DFT results

DFT (r2SCAN) run on diamond-cubic Ge, Bi_Ge–S_Ge pair, at the measured lattice, charge +1 finished: mean Bader charge per atom for 3 Ge atoms lying 2.7 Å from the defect center = 0.24 e, mean Bader charge per atom for 3 Ge atoms lying 3.9 Å from the defect center = -0.04 e, mean Bader charge per atom for 5 Ge atoms lying 4.0 Å from the defect center = 0.00 e, mean Bader charge per atom for 3 Ge atoms lying 4.4 Å from the defect center = 0.03 e, mean Bader charge per atom for 3 Ge atoms lying 5.0 Å from the defect center = 0.01 e
DFT (r2SCAN) run on HfC [Fm3̄m, No. 225], added Ge atom, having taken the site of one C, which it pushed off finished: Ge Bader charge = -0.89 e, Ge magnetic moment = 0 μB, relaxation volume = 19.7 Å³, shortest Ge-C interatomic distance = 2.07 Å, shortest Ge-Hf interatomic distance = 2.51 Å